Simulation summary

| Formula | Symmetry | Method | Result |
|---|---|---|---|
| monoclinic Ca3 Ge2 Li4 N6 | C2/m, monoclinic | DFT-r2SCAN | electron mass (along b) 0.36 m_e; electron mass (at 5° from the normal to the ab plane) 1.2 m_e; electron mass (at 5° from a) 5.0 m_e |
| monoclinic H5 N1 Na2 | Cm, monoclinic | r2SCAN+rVV10 | electron mass (at 11° from a) 0.77 m_e; electron mass (along b) 1.2 m_e; electron mass (at 11° from the normal to the ab plane) 2.1 m_e |
| tetragonal F4 K1 Na1 O2 W1 | P4/nmm, tetragonal | DFT-r2SCAN | electron mass (in the ab plane) 8.1 m_e |
| orthorhombic Ag2 As1 Rb4 Sb1 | Amm2, orthorhombic | r2SCAN+rVV10 | electron mass (along a) 0.24 m_e; electron mass (along b) 0.60 m_e; electron mass (along c) 0.90 m_e |
| monoclinic Ca2 Lu1 O6 Ru1 | C2/m, monoclinic | DFT-r2SCAN | electron mass (normal to the bc plane) 0.68 m_e; electron mass (along b) 1.2 m_e; electron mass (along c) 1.2 m_e |
| monoclinic Li2 Rb2 S4 U1 | C2/m, monoclinic | r2SCAN+rVV10 | electron mass (at 5° from a) 16 m_e; electron mass (at 5° from the normal to the ab plane) 45 m_e |
| orthorhombic O1 Se2 Y2 | Ibam, orthorhombic | DFT-r2SCAN | electron mass (along b) 0.30 m_e; electron mass (along c) 0.34 m_e; electron mass (along a) 1.0 m_e |
| monoclinic Ni1 O10 P2 V2 | P21/c, monoclinic | r2SCAN+U | electron mass (along c) 2.1 m_e; electron mass (along b) 42 m_e |
| monoclinic Ca1 F8 In2 | C2/m, monoclinic | DFT-r2SCAN | electron mass (at 15° from the normal to the ab plane) 0.70 m_e; electron mass (across that direction) 0.55 m_e |
| Y2O2(CN2) | P-3m1 | DFT-r2SCAN | electron mass (in the ab plane) 0.66 m_e; electron mass (along c) 1.6 m_e |
| monoclinic Ba6 Bi3 Sb1 | P21/c, monoclinic | r2SCAN+rVV10 | electron mass (at 13° from the normal to the ab plane) 0.19 m_e; electron mass (at 13° from a) 0.21 m_e; electron mass (along b) 0.23 m_e |
| C18H20N4NiO6 | P-1 | r2SCAN+rVV10 | electron mass (at 19° from the normal to the ac plane) 5.9 m_e; electron mass (at 19° from a) 12 m_e; electron mass (at 17° from the normal to the ab plane) 32 m_e |
| C28H10F10 | P-1 | r2SCAN+rVV10 | electron mass (at 6° from c) 4.3 m_e; electron mass (at 14° from b) 6.8 m_e; electron mass (at 9° from the normal to the bc plane) 9.3 m_e |
| triclinic C20H14CdN16S2 | P-1, triclinic | r2SCAN+rVV10 | electron mass (at 20° from [10−1]) 2.4 m_e; electron mass (at 22° from the normal to the ac plane) 4.2 m_e; electron mass (at 21° from [111]) 6.7 m_e |
| monoclinic Bi1 Ga1 Te1 | Cm, monoclinic | r2SCAN+rVV10 | electron mass (along b) 0.12 m_e; electron mass (along c) 0.33 m_e; electron mass (normal to the bc plane) 0.53 m_e |
| triclinic Ba1 Cl8 Ge2 Mn1 | P-1, triclinic | r2SCAN+U+rVV10 | electron mass (at 6° from a) 0.34 m_e; electron mass (at 6° from the normal to the ac plane) 2.3 m_e; electron mass (at 5° from c) 9.9 m_e |